{"compound": "Zr-Ni-Al compound Zr₂Ni₆Al", "space_group": "No. 164", "method": "r²SCAN", "Vzz at the Zr nucleus [×10²¹ V/m²]": 1.64, "EFG asymmetry parameter η at the Zr site": 0.00, "abs(CQ) for Zr [MHz]": 6.98, "highest NQR transition frequency for Zr [MHz]": 2.09, "Vzz at the Ni nucleus [×10²¹ V/m²]": -2.19, "EFG asymmetry parameter η at the Ni site": 0.96}
{"compound": "ScHfV2O6", "space_group": "P1", "method": "r2SCAN+U", "Vzz at the Sc nucleus [×10²¹ V/m²]": 2.32, "EFG asymmetry parameter η at the Sc site": 0.27, "abs(CQ) for Sc [MHz]": 12.3, "highest NQR transition frequency for Sc [MHz]": 2.62, "Vzz at the Hf nucleus [×10²¹ V/m²]": 8.55, "EFG asymmetry parameter η at the Hf site": 0.28}
{"compound": "TmAlGe (thulium aluminum germanide)", "space_group": "No. 63", "method": "r²SCAN", "Vzz at the Al nucleus [×10²¹ V/m²]": -2.15, "EFG asymmetry parameter η at the Al site": 0.27, "abs(CQ) for Al [MHz]": 7.62, "highest NQR transition frequency for Al [MHz]": 2.25, "Vzz at the Ge nucleus [×10²¹ V/m²]": 5.97, "EFG asymmetry parameter η at the Ge site": 0.29}
{"compound": "Mg-Sn compound MgSn₃", "space_group": "No. 221", "method": "r²SCAN", "Vzz at the Mg nucleus [×10²¹ V/m²]": 0.00, "Vzz at the Sn nucleus [×10²¹ V/m²]": 5.44, "EFG asymmetry parameter η at the Sn site": 0.00}